[LAK] Al₄NiRu (R3̄m, no. 166), Pd at the Ru position (Pd_{Ru}), 1 in 4: electronic density of states near the Fermi level (within about 0.4 eV) = 0.449 states/eV per atom
[PBE+D3(BJ)] PtSnS₄ (P2/m, no. 10): electron effective mass m* = 0.48 m_0
[MACE-MPA-0 (machine-learned potential)] LaSbO₄ (Pbcn, no. 60): formation energy from the elements = -2.58 eV per atom
[rigid-ion Morse (force field)] ordered Zr₀.₅Ti₀.₅O₂(100) surface (C2/m, no. 12), 10.3 Å film: E_surf = 1.63 J/m2